Computed values

NaInW2O8 in P2/c by r2SCAN -> mean Na Bader volume 8.2 Å3, mean In Bader volume 11.5 Å3, mean W Bader volume 9.0 Å3, mean O Bader volume 13.8 Å3
Ba3In8Bi3 in Immm by r²SCAN+rVV10 -> mean Ba Bader volume 29.3 Å3, mean In Bader volume 30.0 Å3, mean Bi Bader volume 36.2 Å3
WICl3 in C2/m by r²SCAN+U+rVV10 -> mean W Bader volume 14.2 Å3, mean I Bader volume 38.6 Å3, mean Cl Bader volume 29.6 Å3
K2NpCl7 in C2/c by r²SCAN+U -> mean K Bader volume 21.9 Å3, mean Np Bader volume 17.1 Å3, mean Cl Bader volume 32.4 Å3